Simulation summary

Crystal  Case  Theory  Remark  Fermi-contact hyperfine coupling a for silicon-29 [MHz]  Anisotropic part b of the silicon-29 hyperfine interaction (where A∥ = a + 2b) [MHz]
4H-silicon carbide  Ge_Si-B_C, 4H polytype, charge +1, spin 1, on the hexagonal site of Si and the quasi-cubic site of C, about C1 symmetry, nucleus: Si with 3 C at 1.87 to 1.88 Å and 1 B at 2.00 Å, 2.0 Å from the atom with the most spin  hybrid DFT (HSE06)  the ground state is unsure; the isotropic part lacks core polarization  4.64  -8.93